Task: estimate the DD-RSH-CAM with spin-orbit coupling result for LiSr4BiTe3 in Pbcm.
Answer: calculated excess of the least direct gap over the band gap by DD-RSH-CAM 0.00 eV

Q: What does r2SCAN give for Ta11WB6 in Cm?
A: The net moment is 0.00 μB/atom.

Q: What does evGW0 from r2SCAN give for CsRb5Mg5Br2Cl14 in I4mm?
A: The least direct gap by evGW0 is 8.14 eV.

Task: estimate the HSE06 result for ZnBe3Se4 in Amm2.
Answer: complexity factor of the holes in HSE06 1.2, hole mass in HSE06, in the lightest direction 0.26 mₑ, hole mass in HSE06, in the heaviest direction 1.49 mₑ, least vertical distance from the holes' band to the next, near its edge, in HSE06 0.07 eV, assured complexity factor of the holes in HSE06 1.2 and assured density-of-states mass of the holes in HSE06 0.56 mₑ

Task: estimate the r2SCAN result for Cs2MgBr2Cl2 in I4/mmm.
Answer: bulk modulus 18 GPa

Q: What does r2SCAN give for ScZr2TaSnC3 in P63mc?
A: The bulk modulus is 170 GPa.

Task: estimate the r2SCAN+U result for V3O4 in P1.
Answer: density 4.85 g/cm³ and energy above competing phases 67 meV/atom

Q: What does RPBE give for the (100) surface of SrTh3CN3 in Pm-3m?
A: The adsorption energy of H by RPBE is -0.13 eV.